Within r2SCAN ΔSCF on r2SCAN+rVV10 geometries, a Si atom (in Cl4Si2; bonded to 3 Cl and Si, and to N of the surface) of the adsorbed product of the step N-H* + N-Si(SiCl3)Cl2* → (N)2Si(SiCl3)Cl* + HCl (earlier: Si2Cl6 binds at N-H and loses Cl as HCl; SiCl3 = trichlorosilyl) on β-Si₃N₄(0001) surface with 6.0 NH₂ and 6.0 NH groups per nm² (adsorption density 0.67 nm⁻²) (remark: not checked against measurements; the product may have lower forms) is found to have a Si 2p3/2 binding energy minus that of Si bonded to 3 Cl and Si in gaseous Si₂Cl₆ of -3.13 eV, a Si 2p3/2 chemical shift in the initial-state approximation, referenced to silicon bonded to 3 Cl and one Si in the free Si₂Cl₆ molecule of -2.03 eV and a Si 2p3/2 final-state shift vs. Si with 3 Cl and one Si as nearest neighbors in Si₂Cl₆ vapor of -1.10 eV.
Au substituting for Si at the Σ5 (310)[001] symmetric tilt grain boundary in diamond-cubic Si (substituting for Si 1.9 Å from the boundary plane, charge 0, one solute atom per 0.94 nm²) was studied in r2SCAN (remark: not checked against measurements), where its solute binding energy relative to a substitutional site in bulk Si, negative if bound equals -0.65 eV.